Simulation summary

Crystal & Space group & System & Functional & Workfunction [eV] \\
\hline
ZrGe (100) surface & Fm$\bar{3}$m, no. 225 & - & GGA-PBEsol & 4.4 \\
Co$_{2}$Mn$_{5}$N (010) surface & Cmmm, no. 65 & - & r²SCAN & 3.8 \\
Ir$_{2}$Co$_{5}$ (20$\bar{1}$) surface & C2/m, no. 12 & - & r²SCAN & 4.4 \\
Zn$_{3}$Co (211) surface & Pm$\bar{3}$m, no. 221 & - & r2SCAN+rVV10 & 4.5 \\
LaAlSi2 & P-3m1 & (01-11) surface & r²SCAN & 3.6 \\
GeTe$_{2}$ (10$\bar{1}$0) surface & P6$_{3}$mc, no. 186 & - & r2SCAN+rVV10 & 5.0 \\
PdLaSe (10$\bar{1}$4) surface & P6$_{3}$/mmc, no. 194 & - & GGA-PBEsol & 3.0 \\
GaFe (100) surface & P4/mmm, no. 123 & - & r²SCAN & 4.0 \\
Co9Ge2Si & Immm & (123) surface & r²SCAN & 4.9 \\
Sr5Pt2Zn5 & C2/m & (20-3) surface & r²SCAN & 2.8 \\
L12 Pt$_{3}$Ni (111) surface & Pm$\bar{3}$m, no. 221 & - & r²SCAN & 5.3 \\
Cs2AuH2 & Cmce & (401) surface & r2SCAN+rVV10 & 1.9 \\
Ga$_{2}$PtRb (0001) surface & R$\bar{3}$m, no. 166 & - & r2SCAN+rVV10 & 2.0 \\
SnPdBa$_{2}$ (10$\bar{1}$) surface & P2$_{1}$/m, no. 11 & - & r²SCAN & 2.2 \\
Hf$_{2}$KN$_{3}$ (0001) surface & P6$_{3}$/mmc, no. 194 & - & r²SCAN & 1.7 \\
B20 FeGe (100) surface & - & - & r²SCAN & 4.5 \\